{"formula": "LiCr3O8", "sg": "Pnnm", "case": "+2% uniaxial strain along [001]", "xc": "r2SCAN0", "remark": "not the ground state", "maximum spin magnetic moment on a single atom [μB]": 2.432}
{"formula": "Co6IrNi", "sg": "No. 187", "xc": "PET-OMat-S (machine-learned potential)", "GH [GPa]": 95.86, "Young's modulus (Voigt–Reuss–Hill average) [GPa]": 243.6, "C11 [GPa]": 312.6, "C12 [GPa]": 120.2, "C13 [GPa]": 95.60, "C33 [GPa]": 343.7}
{"formula": "Cd5S2Se2Te", "sg": "I-4m2", "case": "-4.5% uniaxial strain along [001]", "xc": "DFT (PBEsol)", "remark": "without LO-TO splitting", "highest phonon wavenumber at q = 0 (without LO–TO splitting) [cm-1]": 271}
{"formula": "Al4As3In4Sb5", "sg": "No. 25", "xc": "PET-OMat-S (machine-learned potential)", "K0 [GPa]": 47}
{"formula": "Cu3Ni", "sg": "No. 166", "case": "-0.5% biaxial strain in the (0001) plane", "xc": "MEAM (force field)", "total energy per atom referenced to zero strain [meV atom⁻¹]": 0.573, "⟨σ∥⟩ (tension positive) [GPa]": -1.619}
{"formula": "BaF4Sr", "sg": "No. 129", "xc": "DFT (PBEsol)", "calculated direct gap Eg,dir [eV]": 6.805}
{"formula": "Al2As4GaSc", "sg": "No. 123", "xc": "DFT (r2SCAN)", "E_f [eV per atom]": -0.49}
{"formula": "LaO6Pb2Ta", "sg": "No. 38", "xc": "DFT (PBEsol)", "calculated Eg [eV]": 2.54}
{"formula": "Sc6Te2V", "sg": "No. 189", "xc": "MACE-MPA-0 (machine-learned potential)", "K0 [GPa]": 61}
{"formula": "gallium phosphate", "sg": "No. 82", "xc": "DFT (LDA)", "electron effective mass m* [m₀]": 0.56}
{"formula": "CsH3Mn", "sg": "No. 221", "xc": "DFT (PBEsol)", "magnetization M [Bohr magnetons per atom]": 0.00}
{"formula": "γ-TiH", "sg": "P42/mmc", "xc": "WC", "lowest ω_opt(Γ) (< 0 if imaginary) [cm-1]": 206.0}